DFT results

HSE06 run on TaP (I41md), Hf substituting for Ta, 1 in 18 (remark: doubtful: it includes the strain energy of another functional's geometry) finished: substitution energy = -0.39 eV
rev-vdW-DF2 run on ordered Si₀.₅Ge₀.₅BiTe₃ (P31m) finished: mean atomic volume = 33.8 Å^3/atom
r2SCAN run on HfTi4C5 (I4/m), (001) surface, 8.7 Å film finished: theoretical band gap = 0.00 eV
r2SCAN+D3(BJ) run on WMoS3Se (P-3m1), P substituting for Se, 1 in 6 (remark: doubtful) finished: theoretical largest E_g near the Fermi energy = 0.579 eV
AM05 run on Mg₅Pt₄Zn₄ (P1̄), neutral Pt-site vacancy, 26-atom supercell finished: electronic DOS in a window of about ±0.4 eV centered on the Fermi energy = 0.298 states/eV per atom
PBEsol run on (110)-oriented Heusler Co₂MnGa surface, film 6.0 angstroms in thickness finished: net spin moment = 1.14 Bohr magnetons per atom
HISS run on L12 TiPt₃ (Pm3̄m), Y substituting for Ti, 1 out of 8 finished: electronic DOS in a window of about ±0.4 eV centered on the Fermi energy = 0.195 states/eV per atom
r2SCAN run on La3IrNi2Zn3 (P-62m), (10-10) surface, 18.5 Å film finished: mean distance to the closest neighbouring atom = 2.726 Å, separation of the film's two opposite outermost atomic planes = 17.43 Å, separation of the closest pair of atoms = 2.575 Å
PBEsol run on (100)-oriented CsVSSe₂ surface (P1̄), film 10.9 angstroms in thickness finished: E_surf = 0.26 J m-2
PET-OMAD-S (machine-learned potential) run on ScZr₂Al₃ (Imma) finished: incompressibility = 92 GPa
PBEsol run on HfZr2TiN4 (P3m1) finished: ΔH_f = -1.82 eV/atom
PBEsol run on Sr₄Cu₃Ga (Pmm2) finished: electronic DOS in a window of about ±0.4 eV centered on the Fermi energy = 0.662 states/eV per atom
PBE0-1/3 run on La₃CdAlS₇ (P6₃), neutral interstitial Cd, 24-atom supercell (remark: doubtful) finished: theoretical largest E_g near the Fermi energy = 2.189 eV
rMS-RPBEl run on GeRhTe₃ (R3̄), sheet, layer number N = 1 finished: electron affinity χ = 4.09 eV
TM run on FrNbF6 (R-3) (remark: doubtful) finished: electron effective mass m* = 6.53 mₑ
OFR2 run on CaPdIn (P31m), Pt substituting for Pd (next to 3 Ca and 6 In), 1 in 9 (remark: doubtful: it includes the strain energy of another functional's geometry) finished: substitution energy = -0.43 eV
GAM run on MoCo₂Al (P4/mmm), neutral interstitial C, 32-atom supercell finished: electronic DOS in a window of about ±0.4 eV centered on the Fermi energy = 0.725 states/eV per atom
HSE06 run on ilmenite-type nickel titanate, Te substituting for Ti, 1 out of 8 (remark: not the ground state) finished: theoretical largest E_g near the Fermi energy = 2.574 eV, theoretical ε(lowest unoccupied) − ε(highest occupied) = 2.574 eV, net spin magnetization integrated over the cell = 16 μB, largest atomic spin magnetic moment = 1.742 μB
r2SCAN run on Mg₂PbS₃ (P3̄m1) finished: reciprocal of the direction-averaged inverse hole effective mass = 0.426 mₑ
PBEsol run on Mg₃ZrTa₂Zn₃Sn₃ (P1̄) finished: longitudinal sound speed in the polycrystalline material = 4.506 km/s, v_t (polycrystal) = 2.525 km/s, Debye temperature from elastic constants = 317.8 K
LDA run on Ga₆P₄AsSb (Pm), Si substituting for As, 1 out of 4 (remark: doubtful: it includes the strain energy of another functional's geometry) finished: substitution energy = 0.97 eV
PBEsol run on Nb5Si3 (P63/mcm), As substituting for Nb (8-fold site), 1 in 20 finished: electronic DOS in a window of about ±0.4 eV centered on the Fermi energy = 0.706 states/eV per atom
MS-PBEl run on MgLaRh₄ (F4̄3m), neutral Rh antisite on the La site, 24-atom supercell finished: electronic DOS in a window of about ±0.4 eV centered on the Fermi energy = 0.911 states/eV per atom
r2SCAN0 run on AgCd3PS6 (Cc) finished: theoretical largest E_g near the Fermi energy = 3.530 eV, theoretical ε(lowest unoccupied) − ε(highest occupied) = 3.530 eV
PET-OMAD-S (machine-learned potential) run on Ta₂IrGa₃ (P6₃/mmc), neutral Ga-site vacancy, 36-atom cell, μ_i = μ_i(pure element) finished: defect formation energy = 1.17 eV
HSE06 run on KAuI4 (P21/c), (001) surface, 13.5 Å film finished: theoretical band gap = 1.31 eV
MACE-MPA-0 (machine-learned potential) run on L12 AuCu3 (Pm-3m), V substituting for Cu, 1 in 24 finished: substitution energy = 0.74 eV
PBEsol run on (100)-oriented Ni₇GaP₂ surface (I4/mmm), film 3.6 angstroms in thickness finished: vacuum work function = 4.83 eV
WC run on (110)-oriented Mg₂Rh surface (Cmcm), film 12.4 angstroms in thickness finished: electronic DOS in a window of about ±0.2 eV centered on the Fermi energy = 0.389 states/eV per atom
HSE06 run on (010)-oriented TaCo surface (Cmcm), film 8.3 angstroms in thickness finished: electronic DOS in a window of about ±0.2 eV centered on the Fermi energy = 0.444 states/eV per atom
r2SCAN run on ZnGa₅O₈ (I4̄m2) finished: lattice parameter a = 5.943 Å, cell parameter along the c axis = 8.405 Å
HSE06+D3 run on AsP₅ (Cm), sheet, 3-layer stack finished: theoretical E_g^dir = 1.058 eV